First-principles data

compound  system  method  remark  result
amorphous multicomponent oxide with In, Ga and Zn cations in a mole ratio of 1:3:2  O atom (bonded to 1 In and 2 Ga at 1.84 to 2.19 Å), defect-free, quenched sample 5  r2SCAN  such values missed their lab check; a learned potential made the glass  ¹⁷O quadrupolar coupling constant C_Q 4.34 MHz; quadrupolar asymmetry 0.82
amorphous InGaZnO4 quenched at 270 K/ps  O atom (neighbours Ga at 1.87 Å (which has 4 O), In at 2.07 Å (5 O), In at 2.14 Å (5 O); 2.31 Å from the defect) at an O vacancy holding one H (charge +1; as H on metal; the missing O was bonded to 2 In and 1 Ga; nearest metals Ga at 1.9 Å, In at 2.1 Å, In at 2.5 Å, Ga at 3.5 Å and In at 3.5 Å)  r2SCAN  such values missed their lab check; a learned potential made the glass  ¹⁷O quadrupolar coupling constant C_Q 5.17 MHz; quadrupolar asymmetry 0.22
amorphous multicomponent oxide with In, Ga and Zn cations in a mole ratio of 1:1:2  O atom (bonded to 2 In and 1 Ga; 3.99 Å from the defect) at an O vacancy holding one H (charge -1; as H on metal; the missing O was bonded to 1 In and 2 Zn; nearest metals Zn at 1.6 Å, Zn at 1.9 Å, In at 2.0 Å, Zn at 3.0 Å and Zn at 3.1 Å)  r2SCAN  such values missed their lab check; a learned potential made the glass; it may ionize in a larger cell; metals trap two of the electrons, and in HSE06 such forms are almost never as stable as charge +1  ¹⁷O quadrupolar coupling constant C_Q 5.14 MHz; quadrupolar asymmetry 0.40
amorphous In-Ga-Zn oxide (In:Ga:Zn = 10:1:1)  O atom (bonded to 4 In; 2.85 Å from the defect) at an O vacancy (charge +2; the missing O was bonded to 2 In and 1 Zn; nearest metals In at 2.1 Å, Zn at 2.2 Å, In at 2.6 Å, In at 3.3 Å and In at 3.4 Å)  HSE06 on r2SCAN geometries  such values missed their lab check; a learned potential made the glass; the sign means little, as η is near 1  ¹⁷O quadrupolar coupling constant C_Q 1.15 MHz
amorphous In-Ga-Zn oxide (In:Ga:Zn = 2:1:2)  O atom (bonded to 2 In, 1 Ga and 1 Zn at 1.88 to 2.35 Å), defect-free, quenched sample 2  r2SCAN with semicore states  such values missed their lab check; a learned potential made the glass  ¹⁷O quadrupolar coupling constant C_Q -3.97 MHz
amorphous Ga-Zn mixed oxide with a molar Ga-to-Zn ratio of 1:1  O atom (of a hydroxyl; neighbours Ga at 1.86 Å (which has 4 O), Zn at 2.14 Å (5 O); H at 0.979 Å; 0.98 Å from the defect) at interstitial H (charge -1; as a hydroxyl; nearest metals Ga at 2.3 Å, Zn at 2.5 Å, Zn at 2.8 Å, Zn at 2.9 Å and Zn at 3.0 Å)  HSE06 on r2SCAN geometries  such values missed their lab check; a learned potential made the glass; metals trap two of the electrons, and in HSE06 such forms are almost never as stable as charge +1; includes a lasting rearrangement of the glass  ¹⁷O quadrupolar coupling constant C_Q 6.94 MHz; quadrupolar asymmetry 0.65
amorphous In-Zn mixed oxide with a molar In-to-Zn ratio of 2:1  O atom (bonded to 4 In; 3.42 Å from the defect) at interstitial H (charge -1; as a hydroxyl; nearest metals In at 2.3 Å, Zn at 2.3 Å, In at 2.4 Å, In at 2.5 Å and In at 2.9 Å)  HSE06 on r2SCAN geometries  such values missed their lab check; a learned potential made the glass; it may ionize in a larger cell; metals trap two of the electrons, and in HSE06 such forms are almost never as stable as charge +1; includes a lasting rearrangement of the glass  ¹⁷O quadrupolar coupling constant C_Q -2.46 MHz
amorphous In-Ga mixed oxide with a molar In-to-Ga ratio of 1:1  O atom (bonded to 3 In; 3.29 Å from the defect) at an O vacancy (charge 0; the missing O was bonded to 2 In and 1 Ga; nearest metals Ga at 1.7 Å, In at 1.9 Å, In at 2.0 Å, Ga at 3.7 Å and In at 3.7 Å)  LAK on r2SCAN geometries  such values missed their lab check; a learned potential made the glass; the structure isn't a minimum in HSE06  ¹⁷O quadrupolar coupling constant C_Q 5.35 MHz
amorphous multicomponent oxide with In, Ga and Zn cations in a mole ratio of 1:4:1  O atom (bonded to 2 In, 1 Ga and 1 Zn at 2.07 to 2.25 Å), defect-free, quenched sample 1  LAK on r2SCAN geometries  such values missed their lab check; a learned potential made the glass  ¹⁷O quadrupolar coupling constant C_Q -1.48 MHz
amorphous multicomponent oxide with In, Ga and Zn cations in a mole ratio of 1:2:1  O atom (bonded to 1 In, 1 Ga and 2 Zn at 1.93 to 2.29 Å), defect-free, quenched sample 2  HSE06 on r2SCAN geometries  such values missed their lab check; a learned potential made the glass; the sign means little, as η is near 1  ¹⁷O quadrupolar coupling constant C_Q 2.26 MHz
amorphous In-Ga oxide (In:Ga = 3:1)  O atom (bonded to 3 In and 1 Ga; 2.93 Å from the defect) at interstitial H (charge -1; as a hydroxyl; nearest metals In at 2.6 Å, Ga at 2.8 Å, Ga at 2.8 Å, In at 2.9 Å and Ga at 3.0 Å)  HSE06 on r2SCAN geometries  such values missed their lab check; a learned potential made the glass; it may ionize in a larger cell; metals trap two of the electrons, and in HSE06 such forms are almost never as stable as charge +1  ¹⁷O quadrupolar coupling constant C_Q 2.28 MHz
amorphous multicomponent oxide with In, Ga and Zn cations in a mole ratio of 4:2:3  O atom (bonded to 2 In, 1 Ga and 1 Zn at 1.96 to 2.14 Å), defect-free, quenched sample 6  HSE06 on r2SCAN geometries  such values missed their lab check; a learned potential made the glass  ¹⁷O quadrupolar coupling constant C_Q 1.94 MHz
amorphous Ga-Zn oxide (Ga:Zn = 5:1)  O atom (bonded to 2 Ga and 1 Zn; 3.06 Å from the defect) at interstitial H (charge -1; as H on metal; nearest metals Ga at 1.5 Å, Ga at 1.8 Å, Ga at 3.0 Å, Ga at 3.1 Å and Ga at 3.2 Å)  LAK on r2SCAN geometries  such values missed their lab check; a learned potential made the glass; usually not the lowest form at this charge  ¹⁷O quadrupolar coupling constant C_Q -4.40 MHz
am-In2O3  O atom (bonded to 4 In; 3.74 Å from the defect) at interstitial H (charge -1; as a hydroxyl; nearest metals In at 2.3 Å, In at 2.6 Å, In at 2.7 Å, In at 2.8 Å and In at 3.0 Å)  HSE06 on r2SCAN geometries  such values missed their lab check; a learned potential made the glass; it may ionize in a larger cell; metals trap two of the electrons, and in HSE06 such forms are almost never as stable as charge +1; includes a lasting rearrangement of the glass  ¹⁷O quadrupolar coupling constant C_Q 2.26 MHz
amorphous Ga-Zn mixed oxide with a molar Ga-to-Zn ratio of 1:2  O atom (bonded to 4 Zn at 1.95 to 1.99 Å), defect-free, quenched sample 2  r2SCAN  such values missed their lab check; a learned potential made the glass  ¹⁷O quadrupolar coupling constant C_Q 1.69 MHz; quadrupolar asymmetry 0.83
amorphous In-Ga oxide (In:Ga = 2:1)  O atom (bonded to 3 In and 1 Ga; 3.99 Å from the defect) at interstitial H (charge +1; as a hydroxyl; nearest metals In at 2.4 Å, In at 2.6 Å, In at 2.7 Å, In at 2.7 Å and Ga at 2.9 Å)  HSE06 on r2SCAN geometries  such values missed their lab check; a learned potential made the glass  ¹⁷O quadrupolar coupling constant C_Q -1.70 MHz
amorphous multicomponent oxide with In, Ga and Zn cations in a mole ratio of 2:2:1  O atom (bonded to 3 In and 1 Zn at 2.06 to 2.29 Å), defect-free, quenched sample 3  LAK on r2SCAN geometries  such values missed their lab check; a learned potential made the glass  ¹⁷O quadrupolar coupling constant C_Q 1.95 MHz
amorphous multicomponent oxide with In, Ga and Zn cations in a mole ratio of 2:3:1  O atom (bonded to 3 Ga; 2.45 Å from the defect) at interstitial H (charge +1; as a hydroxyl; nearest metals Ga at 2.4 Å, Ga at 2.7 Å, In at 2.7 Å, Zn at 2.8 Å and Ga at 2.9 Å)  LAK on r2SCAN geometries  such values missed their lab check; a learned potential made the glass  ¹⁷O quadrupolar coupling constant C_Q 5.04 MHz
amorphous In-Ga mixed oxide with a molar In-to-Ga ratio of 1:2  O atom (bonded to 1 In and 3 Ga; 3.96 Å from the defect) at interstitial H (charge +1; as a hydroxyl; nearest metals Ga at 2.4 Å, Ga at 2.5 Å, In at 2.6 Å, In at 2.9 Å and In at 3.1 Å)  r2SCAN  such values missed their lab check; a learned potential made the glass  ¹⁷O quadrupolar coupling constant C_Q 4.87 MHz; quadrupolar asymmetry 0.07
amorphous In-Zn mixed oxide with a molar In-to-Zn ratio of 1:5  O atom (bonded to 1 In and 3 Zn; 3.91 Å from the defect) at interstitial H (charge +1; as a hydroxyl; nearest metals Zn at 2.5 Å, Zn at 2.5 Å, Zn at 2.5 Å, Zn at 2.6 Å and Zn at 2.7 Å)  r2SCAN  such values missed their lab check; a learned potential made the glass  ¹⁷O quadrupolar coupling constant C_Q 2.78 MHz; quadrupolar asymmetry 0.44
amorphous Ga-Zn mixed oxide with a molar Ga-to-Zn ratio of 1:5  O atom (bonded to 4 Zn; 2.74 Å from the defect) at interstitial H (charge +1; as a hydroxyl; nearest metals Zn at 2.4 Å, Zn at 2.4 Å, Zn at 2.6 Å, Zn at 2.8 Å and Zn at 2.8 Å)  HSE06 on r2SCAN geometries  such values missed their lab check; a learned potential made the glass; includes a lasting rearrangement of the glass  ¹⁷O quadrupolar coupling constant C_Q 2.52 MHz
amorphous multicomponent oxide with In, Ga and Zn cations in a mole ratio of 3:1:1  O atom (bonded to 4 In; 3.29 Å from the defect) at an O vacancy (charge 0; the missing O was bonded to 2 In and 1 Zn; nearest metals In at 1.3 Å, In at 2.2 Å, Zn at 2.8 Å, Ga at 3.2 Å and In at 3.5 Å)  HSE06 on r2SCAN geometries  such values missed their lab check; a learned potential made the glass; includes a lasting rearrangement of the glass  ¹⁷O quadrupolar coupling constant C_Q 2.78 MHz
amorphous In-Zn oxide (In:Zn = 1:2)  O atom (bonded to 1 In and 3 Zn at 1.89 to 2.20 Å), defect-free, quenched sample 2  r2SCAN  such values missed their lab check; a learned potential made the glass  ¹⁷O quadrupolar coupling constant C_Q -2.21 MHz; quadrupolar asymmetry 0.55
amorphous multicomponent oxide with In, Ga and Zn cations in a mole ratio of 2:1:3  O atom (bonded to 1 In, 1 Ga and 1 Zn; 3.36 Å from the defect) at an O vacancy holding two H (charge +2; as one H on metal and a hydroxyl; the missing O was bonded to 1 In and 2 Zn; nearest metals Zn at 1.9 Å, In at 2.2 Å, Zn at 2.4 Å, In at 3.1 Å and Zn at 3.6 Å)  LAK on r2SCAN geometries  such values missed their lab check; a learned potential made the glass  ¹⁷O quadrupolar coupling constant C_Q 4.21 MHz
amorphous Ga2O3  O atom (bonded to 3 Ga at 1.85 to 1.90 Å), defect-free, quenched sample 4  r2SCAN  such values missed their lab check; a learned potential made the glass  ¹⁷O quadrupolar coupling constant C_Q 6.04 MHz; quadrupolar asymmetry 0.23
amorphous In-Zn mixed oxide with a molar In-to-Zn ratio of 1:1  O atom (bonded to 3 In; 2.89 Å from the defect) at interstitial H (charge -1; as a hydroxyl; nearest metals Zn at 2.0 Å, In at 2.4 Å, In at 2.7 Å, In at 2.7 Å and In at 3.0 Å)  LAK on r2SCAN geometries  such values missed their lab check; a learned potential made the glass; metals trap two of the electrons, and in HSE06 such forms are almost never as stable as charge +1  ¹⁷O quadrupolar coupling constant C_Q 4.85 MHz
amorphous In-Ga-Zn oxide (In:Ga:Zn = 1:3:6)  O atom (bonded to 2 Ga and 1 Zn at 1.84 to 1.97 Å), defect-free, quenched sample 3  LAK on r2SCAN geometries  such values missed their lab check; a learned potential made the glass  ¹⁷O quadrupolar coupling constant C_Q 5.00 MHz
amorphous multicomponent oxide with In, Ga and Zn cations in a mole ratio of 4:1:1  O atom (bonded to 1 In, 2 Ga and 1 Zn at 1.88 to 2.49 Å), defect-free, quenched sample 2  r2SCAN  such values missed their lab check; a learned potential made the glass  ¹⁷O quadrupolar coupling constant C_Q 4.73 MHz; quadrupolar asymmetry 0.20
amorphous In-Ga-Zn oxide (In:Ga:Zn = 2:1:1)  O atom (bonded to 3 In and 1 Zn at 1.95 to 2.24 Å), defect-free, quenched sample 6  r2SCAN with semicore states  such values missed their lab check; a learned potential made the glass  ¹⁷O quadrupolar coupling constant C_Q -1.83 MHz
amorphous In-Ga-Zn oxide (In:Ga:Zn = 3:1:2)  O atom (bonded to 1 Ga and 3 Zn; 2.96 Å from the defect) at an O vacancy (charge +2; the missing O was bonded to 1 In, 1 Ga and 2 Zn; nearest metals Zn at 2.6 Å, Zn at 2.9 Å, Ga at 3.1 Å, In at 3.1 Å and In at 3.4 Å)  r2SCAN  such values missed their lab check; a learned potential made the glass; includes a lasting rearrangement of the glass  ¹⁷O quadrupolar coupling constant C_Q 3.27 MHz; quadrupolar asymmetry 0.53
amorphous In-Ga-Zn oxide (In:Ga:Zn = 5:1:6)  O atom (bonded to 2 In and 2 Zn at 2.07 to 2.24 Å), defect-free, quenched sample 4  r2SCAN with semicore states  such values missed their lab check; a learned potential made the glass  ¹⁷O quadrupolar coupling constant C_Q -3.81 MHz
amorphous multicomponent oxide with In, Ga and Zn cations in a mole ratio of 5:1:3  O atom (bonded to 2 In, 1 Ga and 1 Zn; 2.71 Å from the defect) at an O vacancy holding two H (charge 0; as two H on metals; the missing O was bonded to 2 In and 1 Zn; nearest metals In at 2.1 Å, In at 2.1 Å, Zn at 2.2 Å, In at 3.2 Å and Zn at 3.2 Å)  LAK on r2SCAN geometries  such values missed their lab check; a learned potential made the glass; the sign means little, as η is near 1  ¹⁷O quadrupolar coupling constant C_Q -1.78 MHz